free-standing Hf0.5Zr0.5O2 slab (parent phase: polar orthorhombic Pca21, orientation: (111), cation layers: 8), c as the polar axis, Hf layers alternating with Zr layers, each surface carrying 4 adsorbed H2O per 45 Å² / LDA on r2SCAN+rVV10 geometries (remark: the same calculation in r2SCAN+rVV10 missed its lab check; includes the effect of the field from its faces' net charge) / E_ads per H2O on the clean slab (negative if exothermic): -1.552 eV
substrate-free ZrO2 film 8 cation layers thick, cut parallel to the (100) plane of the tetragonal P42/nmc crystal, each surface loses 1 O per 37 Å² cell and gains 2 F per O lost, hkl referred to a 3.6 × 3.6 × 5.2 Å cell / PBEsol on r2SCAN+rVV10 geometries (remark: not checked against measurements; it may have no barrier to the lower form; rough, as the bare film leaves this phase; only metastable) / substitution energy per O replaced with 2 F, relative to the clean slab, with HF as reactant and H2O as by-product (negative if exothermic): -2.080 eV
substrate-free HfO2 film 6 cation layers thick, cut parallel to the (110) plane of the tetragonal P42/nmc crystal, each surface loses 2 O per 26 Å² cell and gains 2 F per O lost, hkl referred to a 3.6 × 3.6 × 5.2 Å cell / PBEsol on r2SCAN+rVV10 geometries (remark: not checked against measurements; it may have no barrier to the lower form; the bare film was held to its symmetry; only metastable) / substitution energy per O replaced with 2 F, relative to the clean slab, with HF as reactant and H2O as by-product (negative if exothermic): -2.617 eV